DFT results

Calculations on the gas-phase dissociative electron attachment e⁻ + MoCp2Cl → MoCp2 + Cl⁻ with B2GP-PLYP-D3(BJ)//ωB97X-D3(BJ) (remark: not checked against measurements) yield a thermochemical threshold at 0 K of 0.13 eV.